DFT results

crystal, space group, method, remark, result
RbCsAuBi, "Ama2, orthorhombic", r²SCAN+D3(BJ)-ATM, doubtful, hole conductivity effective mass (directional harmonic mean) 1.599 m_e
NaBaTa2O6, P4/mmm, SevenNet-0 (machine-learned potential), -, Hill shear modulus 87.40 GPa; Young's modulus (Voigt–Reuss–Hill average) 225.4 GPa; second-order elastic constant C11 290.9 GPa; second-order elastic constant C12 148.4 GPa; second-order elastic constant C13 96.03 GPa; second-order elastic constant C33 341.9 GPa
Ba2Y2O5, "C2/m, monoclinic", r²SCAN+D3(BJ)-ATM, doubtful: it includes the strain energy of another functional's geometry, enthalpy of formation -3.40 eV per atom
Ca2PdAu, Amm2, rSCAN, -, enthalpy of formation -0.78 eV per atom